Computed values

Crystal; Space group; Case; Method; Remark; Result
ZrCd3; Pm-3m, no. 221; (111) slab, 15.0 Å slab; HSE03; -; work function 3.85 eV
Ni4Si; I4/m; (110) surface, 7.7 Å film; HSEsol; -; computed energy gap 0.00 eV
CaIrGa3; I4mm, no. 107; neutral Vac_Ga defect (8-fold site), cell size N_atoms = 25; OFR2; -; electronic density of states near the Fermi level (within about 0.4 eV) 0.488 states/eV per atom
ordered Mg0.75Zn0.25O; Cm, no. 8; (010) slab, 8.2 Å slab; GGA-PBEsol; -; surface formation energy 1.35 J/m2
Ca2SCl2; R-3m, no. 166; 2D sheet, 3-layer-thick film; HSE06+D3; -; computed minimum direct band gap 5.475 eV
Ta2CSeTe; P3m1, no. 156; 2D sheet, 1L nanosheet; MS-B86bl; doubtful; work function 4.88 eV
La2Ni3Si2; C2/m, no. 12; (110) slab, 10.4 Å slab; GGA-PBEsol; -; electronic density of states near the Fermi level (within about 0.2 eV) 0.780 states/eV per atom
RhPt3Zn4; P4/mmm, no. 123; -; OFR2; -; electronic density of states near the Fermi level (within about 0.4 eV) 0.259 states/eV per atom
AgCuIn2S4; I-42m, no. 121; -; PET-OMat-S (machine-learned potential); -; incompressibility 59 GPa
La3Co2Ga3; C2/m, no. 12; -; GGA-PBEsol; -; lowest zone-center optical phonon frequency (negative if imaginary) 13.83 1/cm
beta-PbO; Pbcm; -; vdW-DF-C09; doubtful; hole effective mass (harmonic mean over directions) 6.364 m_e
Ti2NbCo8Al; Fmmm, no. 69; -; r²SCAN; -; computed energy gap 0.00 eV
Hg4BiS2Cl5; P2_1, no. 4; Pb_Hg defect (site 2 of 4), site fraction 1/8; GGA-PBEsol; -; substitution energy -0.57 eV
TeS; P2_12_12_1, no. 19; neutral S_Te defect (site 1 of 2), cell size N_atoms = 32; r²SCAN+D3(BJ); -; "average outward relaxation of the first-neighbor shell around the defect -0.072 angstrom; maximum host-atom displacement 0.312 angstrom"
Ba4SrMg3Si4; Pm, no. 6; -; GGA-PBEsol; -; incompressibility 36 GPa
Si4GeCSn2; Pm, no. 6; -; r²SCAN; -; "avg. distance from Ge to its 4 NNs 2.390 angstrom; avg. distance from C to its 4 NNs 2.166 angstrom"
Hg2Mg5CdTe8; Pm, no. 6; -; r²SCAN; -; volume per atom 34.4 Å³ per atom
Bi2SeO6; Ccce, no. 68; (110) slab, 8.0 Å slab; HSE; -; computed minimum direct band gap 4.033 eV
HfZr2Ti4N7; R3m; Pb substituting for Ti (site 1 of 4), 25% Pb; r²SCAN; -; "average bond length at the dopant site (6 nearest neighbors) 3.030 angstrom; change in average atomic volume 15.86 %"
CrPd2Au6; C2/m; (001) surface, 18.2 Å film; TM; not the ground state; magnetic moment 0.44 μB/atom
IrIn2O6; P4_2/mnm, no. 136; (001) slab, 9.8 Å slab; r²SCAN+D3(BJ); -; largest local spin magnetic moment μ_spin 1.255 μB
Ti3AuC; Pm-3m; O substituting for C, 1 in 8; MS-B86bl; -; electronic density of states near the Fermi level (within about 0.4 eV) 0.645 states/eV per atom
Li2CaAg2P2; R-3m, no. 166; -; PET-OMat-S (machine-learned potential); -; "G_Hill 29.66 GPa; E_VRH 75.56 GPa; single-crystal elastic constant C11 126.9 GPa; single-crystal elastic constant C12 60.45 GPa; single-crystal elastic constant C13 16.55 GPa; single-crystal elastic constant C33 85.24 GPa"
Hf2ZrTiN2; Amm2, no. 38; neutral Vac_Hf defect, pure-element reservoirs, 24-atom supercell; HSE; doubtful: it includes the strain energy of another functional's geometry; defect formation energy 4.02 eV
Al4PAsSb2; P3m1; Ga substituting for Al (next to 1 As and 3 Sb), 1 in 36; r²SCAN; -; "a-axis length 4.143 angstrom; cell length c 13.67 angstrom; average bond length at the dopant site (4 nearest neighbors) 2.559 angstrom; change in average atomic volume -0.056 %"
VW2Si6; Immm; (010) surface, 11.7 Å film; GGA-PBEsol; -; surface formation energy 2.69 J/m2
ScNiAl2; Cmcm, no. 63; -; PBEsol+DMFT; -; computed energy gap 0.00 eV
K2ZrTaO6; Fm-3m, no. 225; neutral N_i defect, cell size N_atoms = 30; GGA-PBEsol; -; electronic density of states near the Fermi level (within about 0.4 eV) 0.110 states/eV per atom
SnBiSbTe4; -; neutral Te_Sb defect in a sheet, pure-element reservoirs, 28-atom supercell; PET-OMat-S (machine-learned potential); -; defect formation energy 0.85 eV
Au2Ag6Sb; Immm, no. 71; (010) slab, 17.4 Å slab; r²SCAN+rVV10; -; electronic density of states near the Fermi level (within about 0.2 eV) 0.304 states/eV per atom
RbHgF2Br; P21/m; (110) surface, 15.6 Å film; HISS; doubtful: it includes the strain energy of another functional's geometry; surface formation energy 0.10 J/m2
TiSnS3Se; Pm, no. 6; 2D sheet, 1L nanosheet; HSE06+D3; -; "mean NN distance 2.466 angstrom; thickness excluding van der Waals radii 3.127 angstrom; a-axis length 3.565 angstrom; cell parameter along the b axis 12.43 angstrom"